Calculations on Mn<sub>6</sub>In<sub>2</sub>N (P4/mmm) with r2SCAN yield a D<sub>calc</sub> of 7.115 g/cm^3, a ⟨d<sub>NN</sub>⟩ of 2.405 Å, a unit cell dimension a of 4.039 Å, a c-axis length of 8.202 Å and a mean first-shell distance at the Mn site of 2.687 Å. With MS2, we obtain for NiAs-type ScTe (P63/mmc) (remark: doubtful) a mean Fermi velocity ⟨v<sub>F</sub>⟩ of 3.311 10⁵ m/s. With r2SCAN, we obtain for 2H-BaNiO3 (P63/mmc) (-2% biaxial strain in the (11-20) plane) a calculated direct band gap of 1.583 eV. With LDA, we obtain for Ga5Al3TeSe7 (P3m1) an electron band mass of 0.14 m0. When unstrained Ga2O3 (β, monoclinic, C2/m) is measured, the smallest direct gap is 4.76 eV. Calculations on gallium oxide (Pnma) (uniaxial strain ε = +0.75% along [100]) with HSE06+D3(BJ) yield a calculated direct band gap of 3.461 eV. With PBEsol, we obtain for BaInAlO<sub>4</sub> (I4mm) (remark: without LO-TO splitting) a top zone-centre optical mode of 760 cm⁻¹. Calculations on Fe<sub>2</sub>Co<sub>3</sub>Ga (C2/m) with PBEsol+SOC yield a calculated E<sub>gap</sub> of 0.0 eV. With r2SCAN, we obtain for YRh<sub>2</sub>GaGe (P4/nmm) (lattice parameters set to YRh<sub>2</sub>GaSi values) a C33 of 217.4 GPa, a C44 of 44.65 GPa, a Poisson's ratio (Hill) of 0.395, a longitudinal acoustic velocity (polycrystalline average) of 5.133 km s⁻¹, an aggregate shear-wave velocity V<sub>S</sub> of 2.143 km s⁻¹ and a Θ<sub>D</sub> (elastic) of 281.1 K. With PBEsol, we obtain for Ac<sub>2</sub>SeH<sub>4</sub> (R-3m) a lowest Γ-point phonon frequency excluding acoustic modes (imaginary reported as negative) of 63.90 cm⁻¹, an ε<sub>∞</sub> (isotropic average) of 6.683, a static refractive index n(0) averaged over directions of 2.585 and a birefringence (n<sub>e</sub> − n<sub>o</sub>) of -0.054. With r2SCAN, we obtain for MoAs2 (C2/m) (+2% biaxial strain in the (010) plane, other dimensions held) an electronic density of states near the Fermi level (within about 0.2 eV) of 0.350 states/eV per atom, a strain-induced change in total energy of 15.18 meV/atom and a direction-averaged in-plane stress σ<sub>ip</sub> (positive for tension) of 6.901 GPa. Calculations on C<sub>30</sub>H<sub>36</sub>Br<sub>2</sub>N<sub>2</sub>O<sub>4</sub> (P-1) with rVV10 (remark: doubtful: the cell isn't fully relaxed) yield a calculated direct band gap of 1.762 eV. Calculations on Ca<sub>6</sub>HfS<sub>8</sub> (Fm-3m) with r2SCAN yield a volume of 24 A^3/atom.